- CoRbI₄ (P1̄): r2SCAN+U+rVV10 net magnetic moment μ 0.00 Bohr magnetons per atom